Simulation summary

## amorphous Al2O3 with 7.2 OH per nm², surface Al atom (bonded to 5 O; 3.6 Å below the adsorbate-free surface's top heavy atom) beside intact adsorbed Ti(OiPr)4, coverage 0.45 per nm²
HSE06 ΔSCF on r²SCAN+rVV10 geometries results
remark: its lab check passed, but had no case like this; one small patch, and a learned potential made the glass; the surface is metastable, as it has a lower form; its calibration, in a metal, may not carry over; a bond of the surface opens
core-level Al 2p3/2 binding energy (from the vacuum level of the adsorbate-free surface, calibrated to one measured line): 79.27 eV